pristine am-InGaZnO4 surface, surface Zn atom (bonded to 3 O, and to S of the adsorbate; 1.5 Å below the adsorbate-free surface's top heavy atom; one of 2 alike) beside reacted EtSH (split into C2H5S (on Zn) and H (on O)), coverage 0.86 per nm²; HSE06 ΔSCF on r2SCAN+rVV10 geometries (remark: its lab check passed, but had no case like this; one small patch, and a learned potential made the glass; other products may be lower); Zn 2p3/2 core-level shift with respect to the substrate line: 0.11 eV